Computed values

Task: estimate the r²SCAN+U result for monoclinic Na3Cr3Ti2O10 (Cm).
Answer: ΔE_f -2.61 eV/atom

Task: estimate the r²SCAN result for cubic Tl2HgF6 (F-43m).
Answer: mass density 6.89 g/cc and cohesive energy E_c 2.92 eV/atom